Computed values

Q: What does the study of a defect (r2SCAN+rVV10, against HSE06's band edges) give for an interstitial fluorine atom in tetragonal Sn2BeMgAs4 (I-4)?
A: The defect formation energy for a midgap Fermi level, minimized over the allowed atomic chemical potentials is 2.02 eV and the formation energy of the interstitial with the Fermi level at midgap, referenced to the pure element is -3.09 eV.

Q: What does the study of a defect (r2SCAN, against HSE06's band edges) give for an interstitial fluorine atom in wurtz-stannite CdCu2SiS4?
A: The defect formation energy for a midgap Fermi level, minimized over the allowed atomic chemical potentials is 1.41 eV and the formation energy of the interstitial with the Fermi level at midgap, referenced to the pure element is -2.45 eV.

Q: What does the study of a defect (r2SCAN, against HSE06's band edges) give for a hafnium dopant on an arsenic site in orthorhombic Ag3AsS4 (Pmn2_1)?
A: The defect formation energy for a midgap Fermi level, minimized over the allowed atomic chemical potentials is 1.13 eV.

Q: What does the study of a defect (r2SCAN+rVV10, against HSE06's band edges, with one trapped carrier's self-interaction removed) give for a phosphorus dopant on a selenium site in monoclinic Zn2CdSe3 (Cc)?
A: The defect formation energy for a midgap Fermi level, minimized over the allowed atomic chemical potentials is 0.59 eV.

Q: What does the study of a defect (r2SCAN+rVV10, against HSE06's band edges, with one trapped carrier's self-interaction removed) give for Cu on Zn's site in Cd4ZnTe5 (R3m)?
A: The defect formation energy for a midgap Fermi level, minimized over the allowed atomic chemical potentials is 0.14 eV.

Q: What does the study of a defect (r2SCAN, against HSE06's band edges) give for Bi on Ti's site in Ti2ON2 (P1)?
A: The defect formation energy for a midgap Fermi level, minimized over the allowed atomic chemical potentials is 4.07 eV.

Task: estimate the the study of a defect (r2SCAN, against HSE06's band edges, with one trapped carrier's self-interaction removed) result for an interstitial zinc atom in tetragonal CeNBr (P4/nmm).
Answer: defect formation energy for a midgap Fermi level, minimized over the allowed atomic chemical potentials 0.53 eV and formation energy of the interstitial with the Fermi level at midgap, referenced to the pure element 0.53 eV

Task: estimate the the study of a defect (r2SCAN, against HSE06's band edges) result for an interstitial phosphorus atom in trigonal Ca2SrO3 (P-3m1).
Answer: defect formation energy for a midgap Fermi level, minimized over the allowed atomic chemical potentials 5.36 eV and formation energy of the interstitial with the Fermi level at midgap, referenced to the pure element 4.50 eV

Q: What does the study of a defect (r2SCAN, against HSE06's band edges) give for an interstitial nickel atom in monoclinic ordered In0.5GaAl0.5O3 (C2/c)?
A: The defect formation energy for a midgap Fermi level, minimized over the allowed atomic chemical potentials is 1.36 eV and the formation energy of the interstitial with the Fermi level at midgap, referenced to the pure element is 1.36 eV.

Task: estimate the the study of a defect (r2SCAN+rVV10, against HSE06's band edges) result for an interstitial lithium atom in rhombohedral As2Te2Se (R-3m).
Answer: defect formation energy for a midgap Fermi level, minimized over the allowed atomic chemical potentials 0.96 eV and formation energy of the interstitial with the Fermi level at midgap, referenced to the pure element -1.15 eV

Task: estimate the the study of a defect (r2SCAN+rVV10, against HSE06's band edges) result for a chromium dopant on a cadmium site in trigonal Cd3Te2S (P3m1).
Answer: defect formation energy for a midgap Fermi level, minimized over the allowed atomic chemical potentials 1.14 eV and defect formation energy at mid-gap on the lowest-energy site under the most favorable growth conditions 1.14 eV

Q: What does the study of a defect (r2SCAN+rVV10, against HSE06's band edges) give for a chromium dopant on a bismuth site in guanajuatite (Bi2Se3)?
A: The defect formation energy for a midgap Fermi level, minimized over the allowed atomic chemical potentials is 1.00 eV and the defect formation energy at mid-gap on the lowest-energy site under the most favorable growth conditions is 1.00 eV.